r²SCAN+rVV10 run on amorphous AlN network, reaction Al-N + HF → Al-F + H-N of one molecule with one Al-N bond, at one 2.09 Å bond picked for a low transition state, with the attacked Al bonded to 4 N, and the leaving N to 4 Al at angles of 107°, 107° and 130° to the bond, in the product (remark: a learned potential made the glass; other bonds change too; the molecule falls apart with no barrier) finished: interatomic distance from the attacked Al center to the leaving-group N = 3.41 angstrom, distance between the attacked Al and the F of the molecule = 1.89 angstrom, distance between the F of the molecule and the transferred H = 2.10 angstrom, N(leaving)–H(transferred) distance = 1.02 angstrom
r²SCAN+rVV10 run on amorphous Al3O3N network, reaction Al-N + H2O → Al-OH + H-N of one molecule with one Al-N bond, at one 1.87 Å bond picked for a low transition state, with the attacked Al bonded to 3 O and 1 N, and the leaving N to 4 Al at angles of 87°, 116° and 129° to the bond, at the transition state (remark: a learned potential made the glass; other bonds change too; the attacked bond doesn't fully break) finished: interatomic distance from the attacked Al center to the leaving-group N = 1.94 angstrom, distance between the attacked Al and the O of the molecule = 2.64 angstrom, distance between the O of the molecule and the transferred H = 1.40 angstrom, N(leaving)–H(transferred) distance = 1.15 angstrom